Task: estimate the DFT-r2SCAN result for Be at the Zr position in polar orthorhombic zirconia.
Answer: Bader charge of the Be atom (defect charge 0) 1.77 e and Bader charge of the Be atom (defect charge -2) 1.76 e

Task: estimate the r²SCAN+rVV10 result for a neutral Be atom on Ga's site in clean GaN(000-1)-(2×2) with Ga adatoms (1.05 nm² cell) (remark: the polar slab has an unscreened field).
Answer: Bader charge of the Be atom (in an adatom's place) 1.72 e, Bader charge of the Be atom (in the second atomic layer) 1.73 e, Bader charge of the Be atom (in the fourth atomic layer) 1.73 e and Bader charge of the Be atom (in the sixth atomic layer) 1.73 e

Task: estimate the DFT-r2SCAN result for a substitutional Be impurity in carbon (C) (space group No. 227).
Answer: Bader charge of the Be atom (defect charge +1) 1.63 e, Bader charge of the Be atom (defect charge -1) 1.62 e and Bader charge of the Be atom (defect charge -2) 1.62 e

Task: estimate the DFT-r2SCAN result for Be at the Ge position in zinc blende GeSi (space group No. 216).
Answer: Bader charge of the Be atom (defect charge -2) 1.48 e